OH-terminated α-cristobalite SiO2(101) bearing 4.9 single Si–OH groups per square nanometer, O atom (in C6H15O3Si; bonded to C and Si; accepting an H bond from O; one of 3 alike) of the adsorbed product of the step O-H* + Si(OEt)4 → O-Si(OEt)3* + EtOH, θ = 0.61 nm⁻²
functional: HSE06 ΔSCF on r2SCAN+rVV10 geometries
remark: not checked against measurements; the product may have lower forms
core-level O 1s binding-energy shift (relative to O bonded to C and Si in gaseous Si(OEt)4): 0.57 eV